crystal	space group	system	theory	remark	substitution energy [eV]
trigonal Ca3PdAl3Ge2	P31m	As at the Ge position (As_Ge), on 1 of 6 sublattice sites	vdW-DF-cx	doubtful: it includes the strain energy of another functional's geometry	-0.9
monoclinic Co3Se4O10Cl2	C2/m	Li at the Co position (Li_Co) (site 1 of 2), on 1 of 6 sublattice sites	vdW-DF2	doubtful: it includes the strain energy of another functional's geometry	-3.3
trigonal ZrSnS2Te2	P3m1	Bi at the Sn position (Bi_Sn) (next to 6 S), on 1 of 8 sublattice sites	HSE06+D3(BJ)	-	0.5
tetragonal HfZrIr4Zn2	P4/mmm	Sc at the Zr position (Sc_Zr), on 1 of 4 sublattice sites	hybrid DFT (HSE06)	-	0.0
PbCdI4	C2/m	Bi substituting for Cd, 1 in 6	SCAN+rVV10	doubtful: it includes the strain energy of another functional's geometry	2.0
rhombohedral Ge2Bi2Te5	R3m	In at the Ge position (In_Ge) (site 2 of 2), on 1 of 8 sublattice sites	r²SCAN+rVV10	-	-0.5
tetragonal PtNi3Ge2	P4mm	Pb at the Ge position (Pb_Ge) (next to 5 Ni and 4 Pt), on 1 of 8 sublattice sites	DFT (PBEsol)	-	2.0
tetragonal Cu2ZnGeTe4	I-4	Ir at the Cu position (Ir_Cu) (site 2 of 2), on 1 of 8 sublattice sites	MACE-MPA-0 (machine-learned potential)	-	1.1
HfTa2WSi2	Fmm2	Al substituting for Si, 1 in 12	hybrid DFT (HSE06)	-	1.1
HfZr3NbS10	P3m1	Sb substituting for S (site 7 of 10), 1 in 30	TM	doubtful: it includes the strain energy of another functional's geometry	3.2
tetragonal ordered Ca4As2.5P0.5	I-4	Ge at the As position (Ge_As) (site 1 of 2), on 1 of 10 sublattice sites	r²SCAN+SOC	doubtful: it includes the strain energy of another functional's geometry	1.7
Ga4Se3S	Pmc21	P substituting for Se (site 3 of 3), 1 in 12	HSE06+D3(BJ)	doubtful: it includes the strain energy of another functional's geometry	2.0
trigonal Nb2MoSe2Te4	P3m1	P at the Se position (P_Se) (site 1 of 2), on 1 of 8 sublattice sites	hybrid DFT (HSE06)	doubtful: it includes the strain energy of another functional's geometry	1.1
tetragonal ordered Cs0.5Li0.5Cl	P4/nmm	Br at the Cl position (Br_Cl) (6-fold site), on 1 of 16 sublattice sites	optB88-vdW	doubtful: it includes the strain energy of another functional's geometry	0.4
tetragonal MgSc6SnN8	P-42m	C at the N position (C_N) (next to 1 Mg and 3 Sc), on 1 of 16 sublattice sites	r²SCAN+D3(BJ)-ATM	doubtful: it includes the strain energy of another functional's geometry	4.5
Y3AlC3	Pmma	Sn substituting for Al, 1 in 4	MACE-MPA-0 (machine-learned potential)	-	-0.2